Calculated properties

Compound  Space group  System  Method  Result
NbCo6Al5  Cmmm  -  HSE06 hybrid DFT  calculated band gap 0.00 eV
HfRhAl  No. 62  (010) facet, 8.5 Å slab  DFT (PBEsol)  surface energy 2.06 J/m2
Ba2NiB2O6  No. 12  -  AM05  magnetic moment 0.18 μB/atom
Bi2SbGaTe6  No. 6  isolated sheet, N = 2 layers  rVV10  cleavage energy 0.47 J/m2